Simulation summary

When Cl on S's site next to a vacancy of S in zinc-blende ZnS (F-43m) (charge +1, atom: S with 4 Zn at 2.26 to 2.36 Å, 3.8 Å from the defect) is calculated with r²SCAN ΔSCF (remark: such values missed their lab check, which had only other elements), the core-level S 2p binding-energy shift (relative to the perfect crystal) is 0.44 eV, the initial-state part of the S 2p shift (relative to the perfect crystal) is 0.47 eV and the final-state (screening) part of the S 2p shift (relative to the perfect crystal) is -0.03 eV.